First-principles data

B2 iron monosilicide by PBEsol → density of electronic states g(E) within roughly 0.4 eV on either side of the Fermi level 0.486 states/eV per atom
NiTi (space group Pnma) by HSE06 → density of electronic states g(E) within roughly 0.2 eV on either side of the Fermi level 0.304 states/eV per atom
ScCoFeGe2 (space group I-4m2) by r²SCAN → heat of formation -0.33 eV/atom
Zr2TiVN4 (space group R3m), (11-20) slab, slab thickness = 7.7 Å by HSE03 → calculated bandgap 0.00 eV
ZnInNO (space group Pca21), (100) slab, slab thickness = 11.7 Å by PBEsol → specific surface energy 1.15 J/m²
Mn3PtS8 (space group R-3m) by r²SCAN (remark: doubtful: it includes the strain energy of another functional's geometry) → heat of formation -0.71 eV/atom
B2NP (space group Pmn21), (100) surface, 12.9 Å film by HSE06 → average nearest-neighbor distance 1.635 Å, z_max − z_min of the slab's atomic positions 12.16 Å, shortest interatomic contact 1.433 Å
TaNbSn (space group I4mm), (110) surface, 12.4 Å film by HSEsol → calculated bandgap 0.00 eV
Sr2AuAg3Al4 (space group P-4m2), point defect Sr_i×, simulation box of 30 atoms by HSE06 → density of electronic states g(E) within roughly 0.4 eV on either side of the Fermi level 0.359 states/eV per atom
Ti4NiAl7 (space group Immm) by r²SCAN → a-axis lattice constant 3.873 Å, unit cell dimension b 7.814 Å, c-axis length 12.04 Å, mass density 4.002 g cm⁻³, average nearest-neighbor distance 2.684 Å, shortest interatomic contact 2.642 Å
Mg4YAg (space group Pmma), point defect Zn_Mg (next to 2 Ag, 8 Mg and 2 Y), 1 out of 16 by LDA → density of electronic states g(E) within roughly 0.4 eV on either side of the Fermi level 0.472 states/eV per atom
Hf3RuPd2, slab model of the (110) surface, ~9 Å thick, outermost Pd replaced by Rh by PBEsol → density of electronic states g(E) within roughly 0.2 eV on either side of the Fermi level 0.662 states/eV per atom
Cs3Au2Br (space group P4/mmm), (101) slab, slab thickness = 8.0 Å by HSE06 → average nearest-neighbor distance 3.305 Å, z_max − z_min of the slab's atomic positions 5.827 Å, shortest interatomic contact 3.129 Å
Co4PtAl5 (space group P4/mmm), (110) slab, slab thickness = 7.9 Å by PBEsol → calculated bandgap 0.00 eV
ZrTi3Mn2 (space group P4/mmm), V substituting for Mn, 1 in 8 by HSE06 (remark: doubtful: it includes the strain energy of another functional's geometry) → substitution energy E_sub -2.85 eV
Sc4PdGa3 (space group P4/mmm), point defect Pd_Sc× (8-fold site), simulation box of 32 atoms by r²SCAN → average nearest-neighbor outward relaxation at the defect site -0.188 Å, maximum atomic displacement in the host lattice 0.222 Å